- atomic O adsorbed on Rh(111) precovered with 6.0 Cl per nm², 1.01 nm² cell: rev-vdW-DF2 smallest bond length between O of the adsorbate and Rh of the surface 1.96 angstrom